DFT-r2SCAN run on Y2Ge (Pnma) finished: maximum on-site magnetic moment = 0.41 μB, net magnetization = 0.28 T, unsigned degree of spin polarisation at E_F = 8 %, energy by which FM order is favored over the best competing order = 20 meV per magnetic atom